ωB97M-V//r2SCAN+rVV10 gives Cl2 adsorbate on 4H-SiC(0001) with a complete Si–H termination layer (adsorbed without dissociation, 1.02/nm²) (remark: not checked against measurements) an E_ads (negative for stable adsorption) of -0.13 eV. ωB97M-V//r2SCAN+rVV10 gives SiMe3(OEt) adsorbed on hydroxylated monoclinic HfO2(-111), with 2.3 terminal OH and 2.3 bridging OH per nm² (adsorbed without dissociation, 0.76/nm²) (remark: not checked against measurements) an E_ads (negative for stable adsorption) of -1.38 eV.